Formula & Symmetry & Method & Remark & Result \\
\hline
MoCo & Pm-3m & MACE-MPA-0 (machine-learned potential) & not the ground state & stiffness matrix element C11 131.8 GPa; stiffness matrix element C12 272.3 GPa; stiffness matrix element C44 80.71 GPa \\
Ga$_5$AlP$_5$Sb & P3m1 & PET-OMat-S (machine-learned potential) & - & volume 22.2 A^3/atom \\